Calculated properties

Crystal & Space group & Case & Method & Remark & Result \\
\hline
HF$_2$⁻-induced splitting of SiF$_3$-OSi(OH)$_3$ (SiO$_2$ model cluster) at its Si–O bond under aqueous conditions & - & 4 additional explicit H₂O, etchant at 1 mol L⁻¹, associative reaction path & r2SCAN-D4/SMD//B3LYP-D4 & this method missed its lab check & free energy of the pre-reaction complex with respect to the isolated reactants at 25 °C -0.6 kJ/mol; free-energy difference at 25 °C (first intermediate, an adduct, minus separated reactants) -43.9 kJ/mol; ΔG(TS2, Si–F formation + H transfer) vs. separated reactants at 25 °C -22.3 kJ/mol; second-intermediate free energy referenced to the free reactants (adduct, 25 °C) -40.3 kJ/mol; Gibbs free energy change for forming the third intermediate (adduct) from the isolated reactants at 25 °C -54.8 kJ/mol; relative Gibbs energy of TS4 (Si-O bond breaking, 25 °C, separated reactants set to zero) -34.7 kJ/mol \\
amorphous SiO$_2$ surface model (OH coverage = 4.1 nm⁻²) & - & band of the bend of OH bonded to Si (mixed with the bend of OH bonded to Ru and Si; Si-O stretch of OH bonded to Si; the higher in wavenumber of 2 such; one mode per cell) at the reacting site before the step O-H* + O-Ru(C5H5)* → (O)2Ru* + CpH (earlier: RuCp2 binds at O-H and loses Cp as CpH), computational cell 1.5 nm² in area & GGA-PBEsol & not checked against measurements; one small patch, and a learned potential made the glass; rough, from few k-points & integrated IR absorption intensity per cell, summed over both in-plane polarisations 63 km/mol \\
V2N & P-31m & dissolved Rh, rich limits set by the pure elements or spontaneous vacancies, ignoring other compounds & r²SCAN & this method missed its lab check & equilibrium activation energy Q for diffusion via V vacancies in the V-rich limit, measured from its lowest-energy site 4.97 eV; activation energy for V-vacancy-mediated diffusion at equilibrium under N-rich conditions, referenced to the most stable site 3.33 eV \\
wurtzite GaN & P63mc & Fe on Ga's site next to interstitial Li, charge +1, spin 5/2, about Cs symmetry, nucleus: Ga with 4 N at 1.94 to 1.95 Å, 3.19 Å from the atom with the most spin, mean of 2 alike, the higher in isotropic coupling's size of 2 such & DD-PBE0 on HSE06 geometries & - & C$_Q$(⁶⁹Ga) -2.94 MHz; ∫(ρ↑ − ρ↓) dV over the atom's Voronoi cell 0.010 electrons \\
alpha-Al2O3 & R-3c & As on Al's site, net spin 0 μB at charge +2 and 1 μB at charge +1 & HSE06 + one-dimensional multiphonon theory & one charge is never the lowest (negative U); such values missed their lab check badly, and real capture can be far faster & direct multiphonon hole capture cross-section at room temperature, charge state +1 6.2e-23 cm²; direct multiphonon hole capture cross-section at 150 K, charge state +1 4.4e-24 cm²; direct multiphonon hole capture cross-section at 450 K, charge state +1 4.9e-22 cm²; hole trapping coefficient at room temperature via direct multiphonon emission, trap charge state +1 prior to capture 4.9e-16 cm³/s; activation energy of the hole capture cross section near 300 K for charge state +1 0.12 eV \\
baddeleyite-type HfO$_2$ & - & La-Si pair (La$_{Hf}$–Si$_{Hf}$), charge 0, spin 1/2, about C1 symmetry, nucleus: Hf with 7 O at 2.04 to 2.23 Å, 2.17 Å from the atom with the most spin & HSE & a lower, rearranged state exists & ∫(ρ↑ − ρ↓) dV over the atom's Voronoi cell -0.005 electrons; local p-channel spin population (PAW-sphere projection) -0.001 electrons; d-orbital spin population in the atom's PAW sphere -0.005 electrons \\
Si2N2O & Cmc21 & C on N's site next to C on N's site, charge 0, spin 1, about C1 symmetry, nucleus: Si with 1 O at 1.63 Å, 2 N at 1.72 to 1.73 Å and 1 C at 1.81 Å, 1.81 Å from the atom with the most spin & DD-PBE0 on HSE06 geometries & the isotropic part lacks core polarization & ²⁹Si isotropic hyperfine coupling constant 17.8 MHz; anisotropic ²⁹Si hyperfine constant b (A∥ = a + 2b) 0.62 MHz \\
gas-phase reaction Al(CH3CH(CH3)O)(CH3)2 + SiF(OSiH3)3 → Al(CH3CH(CH3)O)(CH3)F + Si(CH3)(OSiH3)3 & - & second reactant: a molecular model of a fluoride; surface modeled: silica & PW6B95-D3(BJ)//ωB97X-D3(BJ) & not checked against measurements; a lower saddle may exist & activation enthalpy at 298 K relative to the separated reactants on the singlet surface 36.1 kJ/mol \\
the gas-phase ligand exchange RhH2Cl + SiH4 → RhH3 + SiH3Cl & - & - & ωB97X-D3(BJ) & - & r(Rh–Cl) of the reacting bond in the first reactant 2.18 Å; Mayer bond order of the reacting Rh-Cl bond in the first reactant 1.04; atomic charge of Rh in the first reactant from Hirshfeld population analysis 0.34 e; Si–H bond length (reacting bond, second reactant) 1.48 Å; MBO(Si–H) for the reacting bond in the second reactant 0.96; Hirshfeld charge at the Si center of the second reactant 0.29 e \\
a regular Si-Si bond with added H near the interface of SiO2 on Si0.5Ge0.5(001) strained to Si & - & 1.6 Å into the Si0.5Ge0.5 from interface 1 & r²SCAN & one site in one model; not checked against measurements & dissociation energy for release of a free H atom, defect charge q = +1 in both initial and final states 2.82 eV; energy cost of removing the bound H as a free atom with the Fermi energy at the valence band edge E$_v$ of Si$_{0.5}$Ge$_{0.5}$ 1.26 eV \\
zincblende SiGe & - & vacancy-vacancy pair (V$_{Ge}$–V$_{Ge}$), atomically ordered alloy, net magnetization 1 μB/cell (q = -1), 0 μB/cell (q = -2) & HSE & the same atoms are lower as another defect & trap level E$_t$ − E$_v$ (-/2-) 0.62 eV; trap depth E$_c$ − E$_t$ (-/2-) 0.47 eV \\
the reactant complex of the gas-phase oxygen transfer Ir(Me-amd)(CO) + N2O → IrO(Me-amd)(CO) + N2 & - & singlet; Me-amd: N,N'-dimethylacetamidinate & PW6B95-D3(BJ)//ωB97X-D3(BJ) & not checked against measurements; strong spin-orbit coupling is left out & relative enthalpy at 298 K (vs. separated reactants) -122.4 kJ/mol \\
AuAl2 & Fm-3m & Ru migration by the vacancy mechanism, on Al's site, paired with a vacancy of Al & r²SCAN & not checked against measurements & solute–vacancy binding enthalpy at 0 K (positive when the pair is bound) 1.71 eV \\
alpha-Sb$_2$Te$_3$ & - & Rh atom occupying a Sb lattice site & HSE & this method missed its lab check & only stable charge state 0.00 e \\
aqueous species Cd(C$_2$H$_8$N$_2$)$_2$(H$_2$O)$_2$²⁺ & - & octahedral, singlet, ligand bound by 4 amine N; ligand, in any protonation state: ethylenediamine & B3LYP-D4/C-PCM with 12 explicit outer waters & - & avg. d(Cd–N_amine) 2.368 Å; average Cd–O$_w$ bond distance 2.433 Å; n$_{HB}$ donated to outer-shell waters 6; total number of HBs accepted from the outer solvating waters 2 \\
bare Mo(110) surface & - & ordered monolayer of the phosphonic acid C7H9O3P (R-PO(OH)2 → RPO3H* + ½ H2, R = benzyl), molecular coverage 4.77 nm⁻², 2 per periodic cell & BEEF-vdW on rev-vdW-DF2 geometries & not checked against measurements & energy change per molecule on reaction of the gas with the uncoated surface (negative if energy is released) -2.21 eV; work function of the unfunctionalized surface 4.79 eV \\
MoP & P-6m2 & Ag migration by the interstitial mechanism & r²SCAN & - & QTAIM charge of Ag in the ground-state configuration -0.53 e; magnetic moment of the silver atom in the minimum-energy configuration 0 Bohr magnetons; relaxation volume in the lowest-energy state 22.4 Å^3; closest Ag-P contact in the lowest-energy structure 2.18 Å; closest Ag-Mo contact in the lowest-energy structure 2.60 Å \\
wurtzite-type AlN with zinc substituted on 4.17% and germanium on 4.17% of the cation sites & - & zero external stress, single Al$_{44}$Zn$_2$Ge$_2$N$_{48}$ SQS cell, lowest-lying free (unconstrained) switching path found, 48-f.u. cell & HSE06 on r2SCAN+rVV10 geometries & - & calculated VBM–CBM gap (at the transition state) 4.73 eV \\
beta-Ga$_2$O$_3$ & - & Mg-Zn pair (Mg$_{Ga}$–Zn$_{Ga}$), charge -1, spin 1/2, on the Ga site with 4 O at a mean 1.84 Å and the Ga site with 6 O at a mean 2.00 Å, about C1 symmetry, nucleus: Ga with 6 O at 1.94 to 2.10 Å, 3.4 Å from the atom with the most spin & r2SCAN on HSE06 geometries & - & C$_Q$(⁶⁹Ga) -12.9 MHz; ∫(ρ↑ − ρ↓) dV over the atom's Voronoi cell -0.002 electrons \\
Ge(OH)–OGeOH + H$_3$O⁺(aq) (Ge–O acid hydrolysis, GeO cluster model) & - & 3 additional explicit H₂O, etchant at 1 mol L⁻¹, alternative pathway (associative) rather than the lowest found & r2SCAN-D4/SMD//B3LYP-D4 & this method missed its lab check & overall free-energy barrier ΔG‡ (25 °C, largest climb from the reactants or any earlier minimum) 28.8 kJ/mol \\
PF* + * → F* + P* on Al-terminated NiAl(100), with * a surface site & - & - & optB88-vdW//rev-vdW-DF2 & not checked against measurements & surface reaction energy ΔE, each adsorbate in its own cell -1.97 eV \\
C_O defect near the interface between amorphous HfO$_2$ and the amorphous InGa$_3$Zn$_2$O$_8$ beneath it & - & in the amorphous InGa$_3$Zn$_2$O$_8$, 6.8 Å away from interface 2 & r²SCAN & one site in one model; one charge is only metastable; the glass itself may hold the carrier; the defect moves or rebonds away from this site; includes a wider rearrangement of the stack; an unsure charge correction; the same calculation in HSE06 missed its lab check & defect level (+6/-2) above E$_V$ of a-InGa$_3$Zn$_2$O$_8$ 2.01 eV \\
amorphous In-Zn oxide (In:Zn = 5:1) & - & O atom (bonded to 4 In; 3.41 Å from the defect) at interstitial H (charge -1; as a hydroxyl; nearest metals Zn at 2.5 Å, In at 2.6 Å, In at 2.6 Å, In at 2.7 Å and In at 3.1 Å) & LAK on r2SCAN geometries & such values missed their lab check; a learned potential made the glass; it may ionize in a larger cell; metals trap two of the electrons, and in HSE06 such forms are almost never as stable as charge +1; includes a lasting rearrangement of the glass & NQCC C_Q for ¹⁷O -1.48 MHz \\
interstitial Au in organosilicate glass (SiCOH) with a methyl-to-Si ratio of 1 & - & charge -1, Fermi level at the gap centre, ⟨lowest-energy site⟩ averaged over the simulation cells & r2SCAN+rVV10 on r2SCAN geometries & not checked against measurements; the glass is a bond-switching model & insertion energy relative to bulk Au 3.13 eV; E$_{sol}$ vs. isolated Au atom -0.69 eV \\
Ag in place of one Ti atom 4.2 Å below the Si-terminated C49-TiSi2(021) surface & - & axes a < c < b & RPBE on rescaled rev-vdW-DF2 geometries & the same calculation in rev-vdW-DF2 missed its lab check on pure metals; the real surface would probably be partly covered by its own adatoms & formation energy of substitutional Ag on the Ti site (referenced to the elemental solids) 4.25 eV; ΔE$_{seg}$ (this site minus the equivalent site at 4.5 Å depth) 0.17 eV \\
gaseous MoF5(hmds)⁻ & - & doublet, anion of: (bis(trimethylsilyl)amido)pentafluoromolybdenum & ωB97X-D3(BJ) & - & highest Hirshfeld spin population among the fluorine atoms 0.05; Hirshfeld spin population on the bis(trimethylsilyl)amido ligand 0.02 \\
the intermediate in the aqueous cleavage of the Si-O bond of Si(OH)3-OCH3 (a cluster model of deposited SiO2) by water (helped by H3PO4) & - & 3 further explicit waters, etchant at 1 mol/L, associative path; at this point: adduct & ωB97M-V/SMD//B3LYP-D4 & - & Wiberg bond order (WBO) of the silicon–oxygen bond to the leaving group 0.40; q$_{IAO}$(central Si) 1.89 e; IAO charge on the leaving O -0.57 e \\
the reaction Ni(CH2CHCH2)(Cp)* → Ni(CH2CHCH2)* + (Cp)* on Ni-terminated δ-Ni2Si(100) (axes b < a < c) precovered with 7.6 H per nm² & - & 1.05 nm² cell & RPBE//rev-vdW-DF2 & the layer rearranges into a higher form than its reference, and a lower one may exist; it binds differently on the clean surface & coverage-induced shift of the transition-state energy from its clean-surface value, both relative to the gas phase 1.44 eV \\
gas-phase dissociation ScH(tBu)2⁻ (rearranged) → Sc(tBu)2 + H⁻ & - & - & ωB97M-V//ωB97X-D3(BJ) & not checked against measurements & fragmentation energy at 0 K 2.99 eV \\
gaseous Ge(OH)2 & - & name: dihydroxogermanium & G0W0@ωB97X-D3(BJ)//ωB97X-D3(BJ) & not checked against measurements & vertical ionization energy from occupied level 8 (counted from the HOMO, degenerate levels as one) 30.4 eV; vertical ionization energy from occupied level 9 (counted from the HOMO, degenerate levels as one) 31.1 eV \\
H absorbed interstitially below the stepped Ru(10-15) surface & - & H coverage of 1.0 atoms/nm², most favorable site 2.15 to 4.3 Å beneath the surface & RPBE on rescaled rev-vdW-DF2 geometries & - & absorption energy per H atom with respect to H$_2$ gas (negative when exothermic) 0.45 eV \\
Hf(cyclo[CCHCHCHCH])(N(CH3)2)3 adsorbed on Si-terminated HfSi(210) (axes b < c < a) & - & - & rev-vdW-DF2 & an adsorbate's ring lies on the surface, and has nearly left its metal & d$_{min}$(Hf–Si), adsorbate Hf to surface Si 2.81 Å; minimum Hf(ads)-Hf(surf) bond distance 3.36 Å; d$_{min}$(N–Hf), adsorbate N to surface Hf 2.31 Å; d$_{min}$(C–Si), adsorbate C to surface Si 2.06 Å; d$_{min}$(C–Hf), adsorbate C to surface Hf 2.43 Å; d$_{min}$(H–Hf), adsorbate H to surface Hf 2.24 Å \\